Simulation summary

Cu2 Ge1 O3 (Cc) | PBEsol | compression modulus 75 GPa
ordered Zr0.75Hf0.25Si (Pm) | MACE-MPA-0 (machine-learned potential) | compression modulus 149 GPa